First-principles data

With r²SCAN ΔSCF on r²SCAN+rVV10 geometries, we obtain for a C atom (in C9H16HfN2; bonded to 2 H and N) of the adsorbed product of the step O-Hf(C5H5)(NMe2)2* + H → O-Hf(C5H5)(NMe2)(NMeCH2)* + H2 (earlier: HfCp(NMe2)3 binds at O-H and loses NMe2 as HNMe2) on (101)-oriented α-cristobalite SiO$_2$ with a single-silanol surface concentration of 4.9 × 10¹⁴ cm⁻² (coverage = 0.61/nm2) (remark: its lab check passed, but had no case like this; the product may have lower forms; about the mean of a spin-split line) a C 1s core-electron binding energy (CEBE) from the adsorbate-free substrate's vacuum level on a scale anchored to one measured line of 290.04 eV.